1. MgZn5S3Se3 [P3m1]: DFT (PBEsol) lowest zone-center optical phonon frequency (negative if imaginary) 30.69 cm⁻¹, average high-frequency dielectric constant 6.244, long-wavelength index of refraction (isotropic average) 2.499, ne − no -0.021
2. barium silicide [P4₃32], +0.5% uniaxial deformation along [001]: vdW-DF3-opt2 lowest zone-center optical phonon frequency (negative if imaginary) 55.97 cm⁻¹
3. SrO₃ [Aea2], +3% [100]/[010] shear strain: r2SCAN+D4 lowest zone-center optical phonon frequency (negative if imaginary) 63.29 cm⁻¹, average high-frequency dielectric constant 2.870, long-wavelength index of refraction (isotropic average) 1.694
4. diarsenic triselenide [C2/m], -1.5% [010] uniaxial strain, lateral dimensions fixed: MACE-MPA-0+D3(BJ) (machine-learned potential) lowest zone-center optical phonon frequency (negative if imaginary) 47.83 cm⁻¹
5. InGa5B2Sb8 [R3m]: DFT (PBEsol) lowest zone-center optical phonon frequency (negative if imaginary) 23.00 cm⁻¹
6. ordered Cu₅Sn₀.₅Ge₀.₅ [C2/m]: PET-OMat-S (machine-learned potential) lowest zone-center optical phonon frequency (negative if imaginary) 69.86 cm⁻¹
7. CoSi [Pnma], +2.4% biaxial strain in the (001) plane: hybrid DFT (HSE06) lowest zone-center optical phonon frequency (negative if imaginary) -250.8 cm⁻¹
8. In₃Al₂P₄Sb [R3m], +3% equibiaxial strain in (0001): DFT (PBEsol) lowest zone-center optical phonon frequency (negative if imaginary) 30.62 cm⁻¹